At the HSE06 level, In_Sn in cassiterite (tin dioxide) (charge 0, spin 1/2, about Cs symmetry, nucleus: Sn with 6 O at 2.04 to 2.08 Å, 4.89 Å from the atom with the most spin, mean of 2 alike) (remark: the isotropic part lacks core polarization) shows an isotropic component of the tin-119 hyperfine tensor of 12.9 MHz and an anisotropic ¹¹⁹Sn hyperfine coupling constant b (A∥ = a + 2b) of -0.65 MHz.